Compound, Space group, Case, Method, Remark, Result, measured
InGaAsSb, Pm, "S substituting for Sb (next to 3 Ga and 1 In), 25% S", revPBE, -, calculated ε(lowest unoccupied) − ε(highest occupied) 0.000 eV, -
chalcopyrite ZnSiP2, I-42d, -, MACE-MPA-0 (machine-learned potential), -, VRH shear modulus G 43.56 GPa; Hill Young's modulus EH 112.8 GPa; elastic modulus C11 135.1 GPa; elastic modulus C12 71.18 GPa; elastic modulus C13 73.36 GPa; elastic modulus C33 122.1 GPa, -
β-Si3N4 (0001), -, t_film = 7.3 Å, DFT-PBE, -, ionization potential (IP) 5.76 eV, -
Zr3Si (100), P4_2/n, t_film = 10.9 Å, DFT (r2SCAN), -, specific surface energy 1.95 J/m2, -
Ga, Cmce, "(010) surface, 15.5 Å film", PBE+rVV10L, -, WF 4.58 eV, Ga (Cmce): work function = 4.2 eV (metallic)
Cd3Br4Cl2, P-1, "nanosheet, thickness of 2 layers", HSE06@PBE, -, calculated lowest direct band-gap energy E_dir 4.418 eV, -
WNbS3Te, P3m1, "As substituting for S (site 3 of 3), 16.7% As", PBE+D3(BJ), -, cell parameter a 3.277 angstrom; unit cell dimension c 12.49 angstrom; ⟨d⟩ from the doped site to its 3 NNs 2.581 angstrom; change in average atomic volume 0.835 %, -
HfTi2Zr3N4, Cm, -, DFT-PBEsol, -, atomic volume 13.1 A^3/atom, -
wurtzite GaSb, P63mc, "(10-10) surface, 11.2 Å film", PET-OMat-S (machine-learned potential), -, specific surface energy 0.38 J/m2, -
cubic AlN, F-43m, "neutral N monovacancy (V_N), 32-atom supercell", DFT-PBEsol, -, calculated largest spacing between adjacent energy levels near the Fermi level 2.648 eV; calculated ε(lowest unoccupied) − ε(highest occupied) 0.000 eV, "undoped AlN (zincblende, F-43m): band gap = 5.4 eV (0 K)"
SnSi2Ge3, P3m1, "neutral Ge-on-Sn antisite (site 1 of 2), 48-atom cell, from the pure elements", WC, doubtful: it includes the strain energy of another functional's geometry, E_form -0.24 eV, -
TaSiC2 (11-20), R3m, t_film = 9.6 Å, DFT-PBEsol, -, average nearest-neighbor distance 1.905 angstrom; separation of the film's two opposite outermost atomic planes 8.164 angstrom; min. internuclear distance 1.805 angstrom, -